First-principles data

r2SCAN run on BeZn5S4Te2 (P3m1) finished: lowest zone-center optical phonon frequency (negative if imaginary) = 36.18 cm-1, average lattice thermal conductivity at 300 K = 14.68 W/(m·K), in-plane (⊥ c) lattice thermal conductivity at 300 K = 17.27 W/(m·K), average κL at 300 K (isotopically pure) = 15.46 W/(m·K)
HSE06 run on B19 TiPt (Pmma), under biaxial strain of +1% in the (001) plane finished: lowest zone-center optical phonon frequency (negative if imaginary) = 72.89 cm-1
MACE-MPA-0 (machine-learned potential) run on trigonal SrLaPt2Zn2 (P-3m1) finished: lowest zone-center optical phonon frequency (negative if imaginary) = 52.61 cm-1
r2SCAN run on rhombohedral LuInSe2 (R3m) finished: lowest zone-center optical phonon frequency (negative if imaginary) = 37.58 cm-1
r2SCAN run on rhombohedral Sc2YAl2N5 (R3m), under biaxial strain of +3% in the (0001) plane finished: lowest zone-center optical phonon frequency (negative if imaginary) = 91.57 cm-1
rVV10 run on monoclinic MgVPO2F8 (Cm) finished: lowest zone-center optical phonon frequency (negative if imaginary) = 30.55 cm-1
r2SCAN run on orthorhombic ordered Ba0.5Sr2.5SiO5 (Fmm2), (001) biaxial strain, ε∥ = -3.6%, ε⊥ = 0 finished: lowest zone-center optical phonon frequency (negative if imaginary) = 59.60 cm-1, ⟨ε∞⟩ = 3.376, static refractive index n(0) averaged over directions = 1.837
LDA run on monoclinic CaP2 (P21/m) finished: lowest zone-center optical phonon frequency (negative if imaginary) = 106.7 cm-1